Computed values

[r2SCAN+SOC] As1 Ge1 Ru2 Sr1 [I4mm, #107], neutral Sr self-interstitial (Srᵢ), 25-atom cell: electronic density of states near the Fermi level (within about 0.4 eV) = 0.386 states/eV per atom
[r2SCAN+SOC] Al4 Cu1 Pt1 Sr2 [Pm, #6]: electronic density of states near the Fermi level (within about 0.4 eV) = 0.408 states/eV per atom
[DFT-r2SCAN] ZrTiTa2Si8 [Amm2], neutral Si vacancy (next to 4 Si, 2 Ta and 2 Ti), 36-atom cell: electronic density of states near the Fermi level (within about 0.4 eV) = 0.330 states/eV per atom
[DFT-PBEsol] As1 Hg1 Sb1 [P3m1, #156], Si-on-Sb substitution (Si_Sb), 1 in 9 (remark: doubtful): electronic density of states near the Fermi level (within about 0.4 eV) = 0.310 states/eV per atom
[mBEEF] Al5 As1 N4 [Cm, #8], neutral Al-site vacancy (V_Al) (next to 4 N), 30-atom cell: electronic density of states near the Fermi level (within about 0.4 eV) = 0.173 states/eV per atom
[r2SCAN+SOC] Ge3 I5 La6 [P1̄, #2], neutral La-site vacancy (V_La) (next to 4 Ge and 2 I), 28-atom cell: electronic density of states near the Fermi level (within about 0.4 eV) = 0.356 states/eV per atom
[BEEF-vdW] Ag1 Au2 In2 [Pmmn, #59], neutral In self-interstitial (Inᵢ), 30-atom cell: electronic density of states near the Fermi level (within about 0.4 eV) = 0.322 states/eV per atom
[DFT (LDA)] Ba1 Ga4 Pt2 Rh1 [R3̄m, #166], Pd-on-Rh substitution (Pd_Rh), 1 in 4: electronic density of states near the Fermi level (within about 0.4 eV) = 0.406 states/eV per atom
[HSEsol] keithconnite (Pd₂₀Te₇): electronic density of states near the Fermi level (within about 0.4 eV) = 0.316 states/eV per atom
[r2SCAN+SOC] LaSc3Al8 [Cm], Ti substituting for Sc (next to 12 Al, 3 La and 1 Sc), 1 in 9: electronic density of states near the Fermi level (within about 0.4 eV) = 0.538 states/eV per atom
[HSE12] Mn1 Pd14 W1 [P4/mmm, #123], neutral Mn-on-Pd antisite defect (Mn_Pd) (site 1 of 5), 32-atom cell: electronic density of states near the Fermi level (within about 0.4 eV) = 0.459 states/eV per atom, spin polarization around the Fermi energy = -9.59 %, net spin magnetization integrated over the cell = 13.91 μ_B, largest local magnetic moment (spin contribution) = 4.572 μ_B
[HSE12s] D022 TaPd3 [I4/mmm], Sc substituting for Ta, 20% Sc: electronic density of states near the Fermi level (within about 0.4 eV) = 0.289 states/eV per atom
[BEEF-vdW] P1 Pt5 Sc1 [P4/mmm, #123], neutral Pt-site vacancy (V_Pt) (12-fold site), 28-atom cell: electronic density of states near the Fermi level (within about 0.4 eV) = 0.277 states/eV per atom
[vdW-DF2] Pd8 S1 Si2 [P1̄, #2]: electronic density of states near the Fermi level (within about 0.4 eV) = 0.419 states/eV per atom
[DFT-HSE06] Cd1 Cu4 Yb1 [F4̄3m, #216], neutral H in an interstitial position (Hᵢ), 24-atom cell (remark: doubtful): electronic density of states near the Fermi level (within about 0.4 eV) = 0.375 states/eV per atom
[DFT-PBEsol] Co6 Hf1 Si6 Ti2 [Fmmm, #69]: electronic density of states near the Fermi level (within about 0.4 eV) = 0.602 states/eV per atom
[DFT-PBEsol] Mo3RuC2N2 [P-3m1], Sn substituting for Mo (next to 3 C and 3 N), 1 in 12: electronic density of states near the Fermi level (within about 0.4 eV) = 0.584 states/eV per atom
[DFT-HSE06] Br6 K2 V1 [Fm3̄m, #225], neutral vanadium-site vacancy (v_V), 36-atom cell: electronic density of states near the Fermi level (within about 0.4 eV) = 0.167 states/eV per atom, spin polarization around the Fermi energy = -92.49 %, net spin magnetization integrated over the cell = 1 μ_B, largest local magnetic moment (spin contribution) = 1.068 μ_B
[DFT-PBEsol] LaMnRuC2 [I-4m2], neutral Ru vacancy, 25-atom cell (remark: doubtful: the average over energy may be far from the value at the Fermi level itself, and can even change the other way): electronic density of states near the Fermi level (within about 0.4 eV) = 0.674 states/eV per atom
[DFT-PBEsol] Ru6 Sc5 Ti1 [Cmmm, #65], neutral Ru-site vacancy (V_Ru) (next to 6 Ru, 7 Sc and 1 Ti), 36-atom cell: electronic density of states near the Fermi level (within about 0.4 eV) = 0.781 states/eV per atom
[DFT-PBEsol] Ag1 Au2 [Fddd, #70]: electronic density of states near the Fermi level (within about 0.4 eV) = 0.304 states/eV per atom
[DFT-r2SCAN] Ti15Te10Br2 [P-1], far pair: electronic density of states near the Fermi level (within about 0.4 eV) = 0.754 states/eV per atom, energy of the pair relative to the two isolated defects = -0.006 eV
[DFT-r2SCAN] Sr8Cu7Pd [P-6m2], far pair: electronic density of states near the Fermi level (within about 0.4 eV) = 0.568 states/eV per atom
[DFT-r2SCAN] Cr4 Mo5 [I4/mmm, #139], neutral Cr-site vacancy (V_Cr), 27-atom cell (remark: doubtful): electronic density of states near the Fermi level (within about 0.4 eV) = 0.734 states/eV per atom
[optB88-vdW] ZrIr2Ni [P4/mmm]: electronic density of states near the Fermi level (within about 0.4 eV) = 0.797 states/eV per atom
[rVV10] Se10 Sn2 Ta1 Ti2 [P3m1, #156], neutral Sn-site vacancy (V_Sn) (site 1 of 2), 45-atom cell: electronic density of states near the Fermi level (within about 0.4 eV) = 0.590 states/eV per atom
[HISS] SnGe7 [C2/m]: electronic density of states near the Fermi level (within about 0.4 eV) = 0.010 states/eV per atom
[DFT-PBEsol] LaGa [C2/c], Si substituting for Ga, 1 in 14: electronic density of states near the Fermi level (within about 0.4 eV) = 1.030 states/eV per atom
[rVV10] ordered HfSe₁.₅Te₀.₅ [Pm, #6], neutral O in an interstitial position (Oᵢ), 24-atom cell: electronic density of states near the Fermi level (within about 0.4 eV) = 0.092 states/eV per atom
[DFT-PBEsol] Ca2 Ga3 Ir4 Zn1 [P4̄m2, #115], neutral Ga-on-Ir antisite defect (Ga_Ir) (site 3 of 3), 30-atom cell: electronic density of states near the Fermi level (within about 0.4 eV) = 0.450 states/eV per atom
[vdW-DF-C09] Ir2 Rh7 [P3̄1m, #162], Pt-on-Ir substitution (Pt_Ir), 1 in 6: electronic density of states near the Fermi level (within about 0.4 eV) = 1.317 states/eV per atom
[DFT-r2SCAN] Fe5 Mn1 Ni6 [P4/mmm, #123], Pt-on-Ni substitution (Pt_Ni) (site 2 of 3), 16.7% Pt: electronic density of states near the Fermi level (within about 0.4 eV) = 0.611 states/eV per atom, spin polarization around the Fermi energy = -49.09 %, net spin magnetization integrated over the cell = 21.4 μ_B, largest local magnetic moment (spin contribution) = 3.549 μ_B